Relaxed structures from a DFT study of an O vacancy in amorphous InGaZnO4 of low density (5.53 g/cm³)

They can include metastable forms and reference structures, such as a clean host or a free molecule. Learned potentials proposed many of the starting structures, and made any amorphous part.

A periodic cell (Ga24In24O95Zn24, charge +2), relaxed in r2SCAN:
167
Lattice="13.1141 0 0 0 13.1141 0 0 0 13.1141" pbc="T T T"
Ga 7.881 3.34 0.026
In 5.523 0.88 0.075
O 11.841 0.454 0.425
In 9.569 6.353 0.429
O 11.879 9.861 0.373
O 11.601 6.045 0.484
O 3.598 5.139 0.604
Zn 0.678 10.157 0.626
O 1.84 2.245 0.67
Zn 1.907 4.158 0.877
O 3.843 8.139 1.028
O 6.137 12.269 0.952
O 6.966 2.121 1.081
O 6.619 9.228 1.149
Ga 4.823 9.741 1.114
In 7.744 10.996 1.127
O 8.421 4.666 1.176
O 2.199 12.244 1.28
Ga 4.345 6.497 1.612
O 9.516 0.705 1.731
Ga 2.454 0.884 1.717
O 6.171 6.227 1.694
O 4.335 1.036 2.042
In 10.815 9.176 2.041
O 9.368 7.626 2.117
O 9.533 10.761 2.103
Ga 11.361 0.758 2.195
Zn 12.335 5.824 2.299
O 1.294 9.757 2.408
Ga 8.086 1.601 2.492
O 0.871 4.625 2.491
O 12.371 7.745 2.523
O 4.268 10.74 2.607
In 7.282 7.844 2.749
Ga 2.468 11.113 2.737
O 11.614 2.505 2.768
Ga 7.409 4.641 2.898
Zn 4.618 2.608 3.039
In 5.438 12.51 3.007
Zn 0.376 2.749 3.235
O 3.421 6.447 3.234
O 1.637 1.328 3.263
O 8.671 3.136 3.342
O 7.021 11.188 3.289
O 12.272 12.892 3.412
O 5.927 3.837 3.589
Ga 0.173 8.918 3.591
O 6.957 0.794 3.658
Ga 2.252 5.101 3.672
Ga 10.42 3.468 3.774
O 11.128 5.173 3.79
Zn 9.806 6.63 3.787
O 5.499 8.35 3.77
O 7.95 6.087 3.852
O 11.721 9.922 3.896
Zn 8.826 10.837 3.916
O 3.221 3.616 3.994
O 2.065 11.664 4.417
O 8.08 9.07 4.457
Ga 11.576 11.624 4.515
Ga 4.423 7.194 4.597
In 6.115 10.05 4.778
In 0.928 0.24 4.899
O 9.857 12.008 4.999
O 4.867 1.682 5.304
O 0.198 2.197 5.274
O 1.567 5.587 5.301
O 0.488 8.324 5.278
O 5.012 11.858 5.281
Ga 6.644 1.118 5.414
In 4.747 3.833 5.513
O 10.352 7.257 5.561
O 10.377 3.291 5.659
O 5.11 5.893 5.675
O 3.387 8.189 5.748
Zn 1.242 3.728 6.039
Ga 1.791 7.294 6.03
Zn 3.14 11.643 5.958
O 12.656 12.072 5.966
Zn 8.789 8.332 6.061
In 10.992 5.347 6.307
Zn 11.948 8.174 6.311
O 7.091 2.658 6.364
O 7.356 12.935 6.554
Zn 3.569 1.305 6.698
O 2.109 0.119 6.845
In 11.914 2.162 6.803
O 2.901 3.184 6.81
O 6.052 9.774 6.875
In 9.242 12.178 6.944
O 12.635 4.16 6.98
In 8.886 2.965 7.192
Zn 4.327 8.94 7.274
O 9.006 9.983 7.262
O 7.664 7.352 7.449
In 5.694 11.938 7.476
O 10.045 1.296 7.595
In 5.856 6.137 7.556
O 3.653 10.745 7.638
Ga 12.598 11.209 7.569
O 9.401 4.876 7.723
O 11.917 6.693 7.7
O 12.014 9.489 7.66
O 5.178 4.112 7.782
O 1.65 7.043 7.804
Zn 6.028 2.307 8.002
Zn 0.342 5.593 8.053
O 4.953 0.73 8.161
O 10.889 11.817 8.239
O 12.652 1.169 8.478
In 7.401 9.422 8.49
Ga 8.624 6.237 8.646
O 4.67 7.534 8.64
Zn 10.437 9.848 8.707
In 3.251 3.777 8.781
O 0.813 11.444 8.827
In 1.432 0.446 9.046
Ga 2.609 10.858 9.133
O 6.842 11.355 9.124
Zn 2.743 7.519 9.23
O 1.411 4.587 9.263
In 10.968 0.394 9.426
O 7.342 2.877 9.4
O 6.937 5.739 9.423
Zn 11.71 7.488 9.447
O 9.715 7.292 9.617
O 2.87 1.931 9.717
O 2.442 9.296 10.097
O 3.034 12.312 10.117
O 8.991 0.272 10.16
Zn 4.453 0.578 10.174
Ga 6.336 4.218 10.304
Zn 5.761 7.331 10.321
O 7.136 8.58 10.343
O 9.3 10.01 10.252
O 4.467 4.307 10.469
Zn 8.094 11.608 10.544
Ga 7.794 1.558 10.633
O 12.018 9.124 10.61
Ga 1.047 5.437 10.836
O 12.637 6.367 10.818
Zn 0.652 9.834 10.861
O 2.55 6.619 10.997
O 0.588 0.933 11.064
Ga 8.777 8.059 11.064
O 6.172 0.922 11.167
O 11.302 12.413 11.268
In 2.155 2.104 11.731
Ga 3.718 5.33 11.849
In 10.642 10.361 11.85
O 4.965 6.777 11.929
O 1.894 4.242 11.973
O 8.177 6.55 12.041
O 8.869 2.161 12.078
O 6.627 4.156 12.098
In 3.098 8.414 12.181
O 0.906 11.377 12.153
Ga 12.905 12.852 12.175
O 3.674 0.676 12.255
Zn 2.915 11.922 12.331
In 12.25 7.71 12.449
O 10.053 8.316 12.427
O 1.053 8.594 12.549
O 8.812 11.626 12.46
In 9.839 0.348 12.713
O 3.951 10.294 12.651
Zn 6.557 6.067 12.902

A periodic cell (Ga24In24O95Zn24, charge +2), relaxed in HSE06:
167
Lattice="13.1141 0 0 0 13.1141 0 0 0 13.1141" pbc="T T T"
Ga 7.878 3.328 0.035
In 5.526 0.866 0.081
O 11.825 0.457 0.416
In 9.564 6.345 0.442
O 11.852 9.874 0.36
O 11.586 6.058 0.462
O 3.596 5.149 0.593
Zn 0.646 10.164 0.629
O 1.877 2.244 0.672
Zn 1.916 4.155 0.869
O 3.829 8.136 1.017
O 6.156 12.274 0.96
O 6.969 2.104 1.085
Ga 4.811 9.733 1.111
In 7.735 10.982 1.111
O 8.416 4.656 1.182
O 6.605 9.233 1.153
O 2.199 12.257 1.285
Ga 4.344 6.501 1.602
O 9.518 0.707 1.736
Ga 2.465 0.887 1.734
O 6.164 6.247 1.69
In 10.807 9.169 2.019
O 4.344 1.021 2.063
O 9.361 7.627 2.112
O 9.509 10.73 2.079
Ga 11.36 0.767 2.188
Zn 12.342 5.831 2.271
O 1.284 9.774 2.408
Ga 8.085 1.592 2.5
O 0.893 4.63 2.49
O 12.37 7.758 2.488
O 4.261 10.748 2.59
In 7.277 7.84 2.748
Ga 2.465 11.122 2.734
O 11.617 2.505 2.769
Ga 7.422 4.627 2.915
In 5.451 12.493 3
Zn 4.634 2.585 3.08
Zn 0.372 2.753 3.236
O 3.441 6.439 3.232
O 1.631 1.333 3.268
O 8.683 3.125 3.343
O 7.014 11.173 3.296
O 12.261 12.903 3.407
O 5.943 3.83 3.607
Ga 0.16 8.918 3.571
O 6.96 0.782 3.667
Ga 2.268 5.102 3.671
O 11.121 5.183 3.718
Ga 10.43 3.487 3.76
O 7.949 6.088 3.84
Zn 9.807 6.627 3.789
O 5.511 8.35 3.785
O 11.717 9.931 3.86
Zn 8.829 10.811 3.892
O 3.235 3.622 4.011
O 2.079 11.691 4.407
O 8.077 9.055 4.46
Ga 11.584 11.624 4.498
Ga 4.436 7.186 4.597
In 6.124 10.044 4.785
In 0.933 0.248 4.904
O 9.862 11.97 4.992
O 0.478 8.304 5.249
O 4.888 1.697 5.327
O 0.201 2.196 5.294
O 1.59 5.59 5.299
O 5.026 11.848 5.296
Ga 6.652 1.103 5.423
In 4.746 3.84 5.525
O 10.405 3.348 5.648
O 10.357 7.234 5.575
O 5.112 5.892 5.688
O 3.393 8.181 5.735
O 12.669 12.062 5.942
Zn 1.261 3.73 6.035
Ga 1.794 7.304 6.012
Zn 3.144 11.656 5.958
Zn 8.772 8.298 6.063
Zn 11.961 8.175 6.324
O 7.127 2.624 6.381
In 10.992 5.359 6.355
O 7.369 12.912 6.556
Zn 3.582 1.315 6.723
O 2.118 0.129 6.838
In 11.944 2.194 6.833
O 2.909 3.188 6.83
O 6.051 9.764 6.873
In 9.224 12.11 6.914
O 12.651 4.181 6.986
In 8.919 2.984 7.147
Zn 4.322 8.941 7.266
O 8.992 9.955 7.272
O 7.645 7.33 7.456
In 5.697 11.93 7.476
O 10.096 1.374 7.604
In 5.837 6.13 7.571
O 11.999 9.52 7.64
O 3.649 10.742 7.642
Ga 12.592 11.23 7.554
O 9.399 4.874 7.742
O 11.925 6.701 7.715
O 5.177 4.109 7.777
O 1.648 7.087 7.787
Zn 6.051 2.309 8.008
Zn 0.371 5.618 8.043
O 4.974 0.722 8.164
O 10.868 11.843 8.202
O 12.656 1.162 8.494
In 7.387 9.413 8.488
O 4.659 7.531 8.638
Ga 8.601 6.226 8.658
Zn 10.438 9.862 8.707
In 3.26 3.763 8.793
O 0.808 11.459 8.807
In 1.427 0.447 9.061
Ga 2.596 10.861 9.125
O 6.823 11.332 9.118
Zn 2.729 7.526 9.239
O 1.455 4.634 9.257
In 10.944 0.406 9.402
O 7.311 2.876 9.438
O 6.923 5.731 9.428
Zn 11.689 7.451 9.476
O 9.699 7.274 9.623
O 2.867 1.929 9.724
O 8.973 0.282 10.121
O 2.42 9.308 10.097
O 3.018 12.315 10.107
Zn 4.457 0.561 10.178
O 9.304 10.022 10.249
Ga 6.33 4.219 10.324
Zn 5.755 7.341 10.319
O 7.15 8.568 10.331
O 4.465 4.312 10.471
Zn 8.098 11.618 10.523
Ga 7.787 1.554 10.643
O 12.005 9.119 10.609
Ga 1.056 5.432 10.844
O 12.647 6.356 10.833
Zn 0.636 9.84 10.869
O 2.546 6.633 11.019
O 0.604 0.94 11.078
Ga 8.777 8.044 11.069
O 6.18 0.895 11.187
O 11.284 12.435 11.252
In 2.169 2.094 11.74
Ga 3.722 5.342 11.847
In 10.629 10.366 11.841
O 4.973 6.771 11.924
O 1.898 4.23 11.964
O 8.865 2.143 12.089
O 6.63 4.149 12.111
O 8.186 6.549 12.061
In 3.06 8.424 12.195
O 0.882 11.389 12.158
Ga 12.885 12.865 12.159
O 3.687 0.672 12.257
Zn 2.899 11.923 12.344
In 12.231 7.714 12.437
O 10.048 8.323 12.42
O 8.814 11.637 12.46
O 1.024 8.599 12.553
In 9.835 0.345 12.727
O 3.934 10.284 12.652
Zn 6.557 6.059 12.904
